Simulation summary

| crystal | space group | functional | remark | electronic density of states near the Fermi level (within about 0.2 eV) [states/eV per atom] |
|---|---|---|---|---|
| Ag5Au2 | I4/mmm | r2SCAN+D3(BJ) | doubtful: the k-mesh, or the interpolation on it, may be too coarse | 0.221 |